crystal; functional; result
Im-3m W(110) on P6/mmm YSi2(10-11); r2SCAN+rVV10; "interface separation energy 3.83 J/m²; shortest interfacial contact distance 2.46 Å; contact potential difference (CPD) 0.81 eV"
TiRh3 deposited on AlP (001); DFT-r2SCAN; interfacial energy σ 0.12 J/m²